Computed values

HSE06 on r2SCAN geometries predicts that an O atom (bonded to 1 In, 2 Ga and 1 Zn at 1.90 to 2.28 Å) in low-density non-crystalline InGaZnO4 (mass density 5.24 g/cm³) (non-defective cell, melt-quench realization 2) (remark: such values missed their lab check; a learned potential made the glass) has a C_Q (e²qQ/h) of ¹⁷O of 4.90 MHz.